bare α-Al2O3(0001), I atom (bonded to Ti) of intact adsorbed TiI4, coverage 0.73 per nm² | r2SCAN on r2SCAN+rVV10 geometries (remark: partly dissociated, with a bond stretched by over 18%; at best metastable, as a reacted form is lower) | Bader charge of I (ground state): -0.41 e